compound  symmetry  theory  remark  formation energy [eV/atom]
FePtPdNi  Pmmm, #47  r2SCAN  doubtful: it includes the strain energy of another functional's geometry  -0.21
SiGe  I-4m2, #119  PBE  -  0.31
InPbTe  R-3m, #166  MACE-MPA-0 (machine-learned potential)  doubtful: it includes the strain energy of another functional's geometry  -0.10
ScCo4Si  P-6m2  PBE+D2  doubtful: it includes the strain energy of another functional's geometry  -0.31
HgSiAsBi  R3m  PBE  -  0.31
BaLa2HfO6  P2_1/c, #14  MACE-MPA-0 (machine-learned potential)  -  -3.45
Ta5NbN6  Cm, #8  PBE  -  -1.18
MgSnO2  P4mm, #99  r2SCAN  doubtful: it includes the strain energy of another functional's geometry  -1.93